crystal; symmetry; system; method; remark; surface energy σ [J m⁻²]
Cs2Zn3S4; Ibam; (112) surface; r2SCAN+rVV10; -; 0.49
La7Cu16ScO32 (111) surface; C2, no. 5; -; DFT (r2SCAN); may be polar; 1.29
YAuTe2 (40-1) surface; Cm, no. 8; -; DFT (r2SCAN); may be polar; 0.41
YCuSb2 (101) surface; P4/nmm, no. 129; -; DFT (r2SCAN); -; 0.77
AgPd5S8; F-43m; (211) surface; DFT (r2SCAN); -; 0.65
Fe8Ni (001) surface; C2/m, no. 12; -; DFT (r2SCAN); -; 2.59
RhSe2Cl7 (11-1) surface; P21/c, no. 14; -; r2SCAN+rVV10; perhaps lowered by a distortion; 0.13
Ca5Al2Si3O14 (001) surface; P1, no. 1; -; DFT (r2SCAN); -; 1.16